Simulation summary

Task: estimate the PBEsol ΔSCF on r2SCAN+rVV10 geometries result for a surface F atom (bonded to Al; level with the adsorbate-free surface's top heavy atom; one of 3 alike) beside intact adsorbed EtOH on AlN(0001), with three F for every four top Al atoms (coverage 1.00 per nm²) (remark: its lab check passed, but had no case like this; the slab has an unscreened polarization field; the slab's own field lowers the top's lines by roughly 0.55 eV against the substrate's; a bond of the surface opens).
Answer: binding energy E_b of the fluorine 1s level with respect to the vacuum level of the surface without adsorbates (calibrated to one measured line) 690.54 eV